Calculated properties

## elementary step SiH₄* → SiH₃* + H* on O-covered Ru(0001) with 7.9 preadsorbed O atoms per nm², A = 1.02 nm²
optB88-vdW//rev-vdW-DF2 results
remark: the same calculation in rev-vdW-DF2 missed its lab check on clean surfaces' barriers; it may split as it lands; the top lies below the separated reactants or products
intrinsic activation energy of the surface step, from the adsorbed reactant: -0.02 eV

## Al(CH₃CH(CH₃)O)I* → Al(CH₃CH(CH₃)O)* + I* on Al-terminated Al₃Ti(110)
r2SCAN+rVV10//rev-vdW-DF2 results
remark: the same calculation in rev-vdW-DF2 missed its lab check; the top lies below the separated reactants or products
intrinsic activation energy of the surface step, from the adsorbed reactant: 0.75 eV

## dissociation of SiHOCH₃* into SiOCH₃* and H* on the Si-terminated HfSi(210) surface (lattice parameters b < c < a)
r2SCAN+rVV10//rev-vdW-DF2 results
remark: the same calculation in rev-vdW-DF2 missed its lab check
intrinsic activation energy of the surface step, from the adsorbed reactant: 0.63 eV

## P2* → 2 P* on Si-terminated PtSi(011) (b < a < c setting)
RPBE//rev-vdW-DF2 results
intrinsic activation energy of the surface step, from the adsorbed reactant: 0.79 eV

## cyclo[CH₂CH₂CH₂CHCHCH]* → chd* + H* on Ni(111), chd: 1,3-cyclohexadiene
rev-vdW-DF2 results
remark: this method missed its lab check
intrinsic activation energy of the surface step, from the adsorbed reactant: 0.55 eV

## *CH₃NCH₂ → *CH₃NCH + *H on CoSi₂(111) (Si-terminated)
optB88-vdW//rev-vdW-DF2 results
remark: the same calculation in rev-vdW-DF2 missed its lab check
intrinsic activation energy of the surface step, from the adsorbed reactant: 0.84 eV
apparent activation barrier, referenced to the gas-phase reactant: -0.63 eV

## SiI₃N(C(CH₃)(NCH(CH₃)₂))(CH(CH₃)₂)* → SiI₂N(C(CH₃)(NCH(CH₃)₂))(CH(CH₃)₂)* + I* on the Co/Si-terminated CoSi(100) surface
rev-vdW-DF2 results
remark: this method missed its lab check; an adsorbate has partly split; a lower, chelated state may have been missed; only an estimate, as no saddle converged
intrinsic activation energy of the surface step, from the adsorbed reactant: 0.11 eV

## CHOH(a) → CH(a) + OH(a) on the rhodium (211) surface
optB88-vdW//rev-vdW-DF2 results
remark: the same calculation in rev-vdW-DF2 missed its lab check
intrinsic activation energy of the surface step, from the adsorbed reactant: 0.98 eV

## the reaction Ru(CO)2* → Ru(CO)* + CO* on Al-terminated RuAl(100)
RPBE//rev-vdW-DF2 results
intrinsic activation energy of the surface step, from the adsorbed reactant: 2.21 eV

## the reaction TiCl* → Ti* + Cl* on Si/Ti-terminated C54-TiSi2(131) (axes a < b < c)
RPBE//rev-vdW-DF2 results
intrinsic activation energy of the surface step, from the adsorbed reactant: 0.87 eV

## CH₂NH₂* → CH₂NH* + H* on Al/Ir-terminated IrAl(110)
optB88-vdW//rev-vdW-DF2 results
remark: the same calculation in rev-vdW-DF2 missed its lab check
intrinsic activation energy of the surface step, from the adsorbed reactant: 1.00 eV

## reaction W((CH3)3CN)(N(CH3)2)* → W((CH3)3CN)* + N(CH3)2* on W(110)
RPBE//rev-vdW-DF2 results
intrinsic activation energy of the surface step, from the adsorbed reactant: 1.30 eV